DFT results

Q: What does r2SCAN + harmonic transition-state theory give for an O_3≡Si• defect near the interface of SiO2 on the polar faces of 4H-SiC (4.6 Å into the amorphous SiO2 from interface 1, the Si face, (0001), of 4H-SiC against SiO2, total charge 0, reaction: Si• + HCl → Si-Cl + H) (remark: one path at one site in one model; only H's modes are counted, with one too many at the saddle; no tunnelling; not checked against measurements)?
A: The ratio of forward rate constants for H and D, kf(H)/kf(D), at 125 °C is 1.7, the ratio of forward rate constants for H and D, kf(H)/kf(D), at 400 °C is 1.3, the kinetic isotope effect on the reverse rate constant, kH/kD, at 125 °C is 0.8 and the kinetic isotope effect on the reverse rate constant, kH/kD, at 400 °C is 0.9.

Q: What does r2SCAN + harmonic transition-state theory give for a regular Hf-O bond near the interface of orthorhombic Hf0.5Zr0.5O2(100) on amorphous SiO2 (0.2 Å into the orthorhombic Hf0.5Zr0.5O2 from interface 1, total charge 0, reaction: Hf-O + H2 → Hf-H + H-O) (remark: one path at one site in one model; only H's modes are counted; no tunnelling; not checked against measurements)?
A: The ratio of forward rate constants for H and D, kf(H)/kf(D), at 125 °C is 0.9, the ratio of forward rate constants for H and D, kf(H)/kf(D), at 400 °C is 1.3, the kinetic isotope effect on the reverse rate constant, kH/kD, at 125 °C is 2.1 and the kinetic isotope effect on the reverse rate constant, kH/kD, at 400 °C is 1.7.

Task: estimate the r2SCAN + harmonic transition-state theory result for a Si dangling bond (backed by two Si and one O) near the interface of HfO2/SiO2 on Si(001) (0.6 Å into the Si from interface 1, the upper (001) face of Si against SiO2, total charge 0, reaction: Si• + HF → Si-F + H) (remark: one path at one site in one model; the released atom ends up bonded, not free; only H's modes are counted; no tunnelling; not checked against measurements).
Answer: ratio of forward rate constants for H and D, kf(H)/kf(D), at 125 °C 4.8, ratio of forward rate constants for H and D, kf(H)/kf(D), at 400 °C 2.5, kinetic isotope effect on the reverse rate constant, kH/kD, at 125 °C 2.4 and kinetic isotope effect on the reverse rate constant, kH/kD, at 400 °C 1.8

Q: What does r2SCAN + harmonic transition-state theory give for a regular O atom near the interface of amorphous HfO2 on amorphous InGaZn4O7 (0.2 Å into the amorphous HfO2 from interface 1, total charge +1, reaction: O-H → H on another O, sought towards the channel's middle) (remark: one path at one site in one model; only H's modes are counted; no tunnelling; not checked against measurements)?
A: The ratio of forward rate constants for H and D, kf(H)/kf(D), at 125 °C is 3.7, the ratio of forward rate constants for H and D, kf(H)/kf(D), at 400 °C is 2.4, the kinetic isotope effect on the reverse rate constant, kH/kD, at 125 °C is 3.8 and the kinetic isotope effect on the reverse rate constant, kH/kD, at 400 °C is 2.4.

Task: estimate the r2SCAN + harmonic transition-state theory result for an O vacancy near the interface of amorphous SiO2 on amorphous InGaZnO4 (model 2) (3.4 Å into the amorphous InGaZnO4 from interface 2, total charge +2, reaction: H in the O vacancy + H on a nearby anion → the vacancy + H2) (remark: one path at one site in one model; only H's modes are counted, with one too many at the saddle; no tunnelling; not checked against measurements).
Answer: ratio of forward rate constants for H and D, kf(H)/kf(D), at 125 °C 1.5 and ratio of forward rate constants for H and D, kf(H)/kf(D), at 400 °C 1.1

Q: What does r2SCAN + harmonic transition-state theory give for a Si3≡Si• dangling bond near the HfO2/Si(001) interface (0.7 Å into the Si from interface 2, the lower (001) face of Si against HfO2, total charge +1, reaction: Si-H + H on an anion → bare Si + H2) (remark: one path at one site in one model; may include a change elsewhere in the stack; only H's modes are counted, with one too many at the saddle; no tunnelling; the same calculation in HSE06 missed its lab check)?
A: The ratio of forward rate constants for H and D, kf(H)/kf(D), at 125 °C is 2.2 and the ratio of forward rate constants for H and D, kf(H)/kf(D), at 400 °C is 1.4.

Task: estimate the r2SCAN + harmonic transition-state theory result for regular Hf-O bond near the a-HfO2/a-InGa3Zn2O8 interface (3.0 Å into the amorphous HfO2 from interface 1, total charge 0, reaction: Hf-O + H2O → Hf-OH + H-O) (remark: one path at one site in one model; a route with other bond changes is lower; may include a change elsewhere in the stack; the reactants have a lower arrangement; only H's modes are counted, with one too many at the saddle; no tunnelling; not checked against measurements).
Answer: ratio of forward rate constants for H and D, kf(H)/kf(D), at 125 °C 1.0 and ratio of forward rate constants for H and D, kf(H)/kf(D), at 400 °C 0.9

Q: What does r2SCAN + harmonic transition-state theory give for a Si dangling bond (backed by three Si, a model of the Pb1 centre) near the interface of SiO2 on Si(001) (model 2) (1.1 Å into the Si from interface 2, total charge +1, reaction: Si-H + H on an anion → bare Si + H2) (remark: one path at one site in one model; the H2 is bound to the site; only H's modes are counted; no tunnelling; the same calculation in HSE06 missed its lab check)?
A: The ratio of forward rate constants for H and D, kf(H)/kf(D), at 125 °C is 3.5, the ratio of forward rate constants for H and D, kf(H)/kf(D), at 400 °C is 2.3, the kinetic isotope effect on the reverse rate constant, kH/kD, at 125 °C is 1.8 and the kinetic isotope effect on the reverse rate constant, kH/kD, at 400 °C is 1.7.

Task: estimate the r2SCAN + harmonic transition-state theory result for an N dangling bond (backed by two Si) near the interface of Si2N2O on Si(001) (0.9 Å into the amorphous Si2N2O from interface 1, total charge -1, reaction: N-H + H in a bond of the channel → bare N + H2) (remark: one path at one site in one model; the bonds that change differ from those named; only H's modes are counted; no tunnelling; not checked against measurements).
Answer: ratio of forward rate constants for H and D, kf(H)/kf(D), at 125 °C 4.8, ratio of forward rate constants for H and D, kf(H)/kf(D), at 400 °C 2.6, kinetic isotope effect on the reverse rate constant, kH/kD, at 125 °C 2.3 and kinetic isotope effect on the reverse rate constant, kH/kD, at 400 °C 2.1

Q: What does r2SCAN + harmonic transition-state theory give for O vacancy near the amorphous Al2O3/amorphous In3GaZn2O8 interface (2.1 Å into the amorphous Al2O3 from interface 2, total charge +2, reaction: H in the O vacancy + H on a nearby anion → the vacancy + H2) (remark: one path at one site in one model; the reactants have a lower arrangement; only H's modes are counted; no tunnelling; not checked against measurements)?
A: The ratio of forward rate constants for H and D, kf(H)/kf(D), at 125 °C is 2.2 and the ratio of forward rate constants for H and D, kf(H)/kf(D), at 400 °C is 1.8.

Q: What does r2SCAN + harmonic transition-state theory give for O vacancy near the amorphous Al2O3/amorphous InGaZnO4 interface (2.5 Å into the amorphous InGaZnO4 from interface 2, total charge +1, reaction: H in the O vacancy → the vacancy + H on a nearby anion) (remark: one path at one site in one model; an end point may not be fully relaxed; may include a change elsewhere in the stack; more than one step, with one saddle converged; only H's modes are counted, with one too many at the saddle; no tunnelling; not checked against measurements)?
A: The ratio of forward rate constants for H and D, kf(H)/kf(D), at 125 °C is 1.1 and the ratio of forward rate constants for H and D, kf(H)/kf(D), at 400 °C is 1.1.

Q: What does r2SCAN + harmonic transition-state theory give for normal O site near the interface of an amorphous HfO2 film on amorphous InGaZnO4 (0.1 Å into the amorphous InGaZnO4 from interface 2, total charge +1, reaction: O-H → H on another O, sought towards the channel's middle) (remark: one path at one site in one model; only H's modes are counted; no tunnelling; not checked against measurements)?
A: The ratio of forward rate constants for H and D, kf(H)/kf(D), at 125 °C is 1.3, the ratio of forward rate constants for H and D, kf(H)/kf(D), at 400 °C is 1.3, the kinetic isotope effect on the reverse rate constant, kH/kD, at 125 °C is 1.5 and the kinetic isotope effect on the reverse rate constant, kH/kD, at 400 °C is 1.5.